Computed values

Compound	Space group	System	Functional	Result
Tc2Fe3Al4	P-3m1, #164	(10-12) face	r²SCAN	vacuum work function 4.4 eV
alpha-CoV2O6	C2/m	-	r²SCAN	theoretical density 4.23 g cm⁻³; E_hull (compound itself excluded from the hull) 6 meV per atom; energy of cohesion 5.70 eV per atom
Na2Zn3F8	C2/m, #12	(110) face	r²SCAN	surface energy per unit area 0.5 J m-2
MgBe2S3	Cc, #9	-	HSE	V/N 17 Å³ per atom